Simulation summary

[DFT-LDA] La₂YAlN (P4/mmm, tetragonal) (remark: doubtful: the cell and its end members may not have kept one structure): ΔH_mix relative to La₃AlN (Pm-3m) and Y₃AlN (Pm-3m) = 36.16 meV atom⁻¹